DFT results

Crystal	Space group	Case	Method	Result
TiWIr₆	P6̄m2	-	LDA	density of states within about 0.2 eV of the Fermi level 0.411 states/eV per atom
HfTiS₂Se₂	P3̄m1	under biaxial strain of +0.5% in the (0001) plane	r2SCAN+rVV10	density of states within about 0.2 eV of the Fermi level 0.215 states/eV per atom
Ti4AsSb2Bi	P2/m	on the lattice of Sc4AsSb2Bi	HSE06	density of states within about 0.2 eV of the Fermi level 0.453 states/eV per atom
MoRh₅	Cmmm	-	PBEsol	density of states within about 0.2 eV of the Fermi level 0.812 states/eV per atom; shear modulus (Hill average) 168.1 GPa; Young's modulus (Hill average) 423.9 GPa; Poisson's ratio (Hill average) 0.261; longitudinal speed of sound in a polycrystal 6.499 km/s; transverse speed of sound in a polycrystal 3.698 km/s
Ca3Ag2Ga	P4/mmm	+1% biaxial strain in the (100) plane	HSE06	density of states within about 0.2 eV of the Fermi level 0.561 states/eV per atom; energy relative to the unstrained cell 1.056 meV/atom; mean in-plane stress, positive in tension 0.684 GPa
BaCaTaNbO6	F-43m	-	HSE06	density of states within about 0.2 eV of the Fermi level 0.223 states/eV per atom
GeSi7C2	R3m	-0.5% biaxial strain in the (11-20) plane	GFN1-xTB (tight binding)	density of states within about 0.2 eV of the Fermi level 0.076 states/eV per atom
Hf3Ta3Si4	Amm2	+1% uniaxial strain along [100]	r2SCAN	density of states within about 0.2 eV of the Fermi level 0.284 states/eV per atom; energy relative to the unstrained cell 1.010 meV/atom; uniaxial stress, positive in tension 2.102 GPa
PdPt₄	C2/m	under 12 GPa pressure	PBEsol	density of states within about 0.2 eV of the Fermi level 1.729 states/eV per atom
Sr2AuZn3	Imm2	-	r2SCAN	density of states within about 0.2 eV of the Fermi level 0.628 states/eV per atom
Hf₂TlC MAX phase	-	+3% uniaxial deformation along [0001]	rSCAN	density of states within about 0.2 eV of the Fermi level 0.228 states/eV per atom
Ag₃Cu₄	I4/mmm	under biaxial strain of -3% in the (001) plane	BLYP	density of states within about 0.2 eV of the Fermi level 0.285 states/eV per atom
Ir₄HgIn₃	P4/mmm	-	PBEsol	density of states within about 0.2 eV of the Fermi level 0.275 states/eV per atom
hexagonal NbSi₂	-	under biaxial strain of -1.5% in the (101̄0) plane	r2SCAN	density of states within about 0.2 eV of the Fermi level 0.334 states/eV per atom; energy relative to the unstrained cell 10.31 meV/atom; mean in-plane stress, positive in tension -7.584 GPa
Hf₂TaSe₆	C2/m	-	HSE06+D3(BJ)	density of states within about 0.2 eV of the Fermi level 0.226 states/eV per atom
ScZr₂Au₃Al₃	Amm2	(001) in-plane biaxial strain of +2%, no out-of-plane cell relaxation	PBEsol	density of states within about 0.2 eV of the Fermi level 0.445 states/eV per atom; energy relative to the unstrained cell 13.12 meV/atom; mean in-plane stress, positive in tension 5.519 GPa